{"compound": "double perovskite ReCdBa₂O₆", "method": "r2SCAN", "density [g/cm³]": 7.66, "energy above competing phases [meV/atom]": -20}
{"compound": "lithium molybdenum selenide (LiMo₃Se₃)", "space_group": "Pmna, orthorhombic", "method": "r2SCAN", "density [g/cm³]": 5.72, "energy above competing phases [meV/atom]": 8, "cohesive energy [eV/atom]": 4.45}
{"compound": "hafnium oxide phosphate (Hf₂O(PO₄)₂)", "space_group": "I4/m, tetragonal", "method": "r2SCAN", "density [g/cm³]": 3.52, "energy above competing phases [meV/atom]": 85, "cohesive energy [eV/atom]": 6.50}
{"compound": "Zr6H7", "space_group": "R3m", "method": "r2SCAN", "density [g/cm³]": 5.66, "energy above competing phases [meV/atom]": 113, "cohesive energy [eV/atom]": 4.29}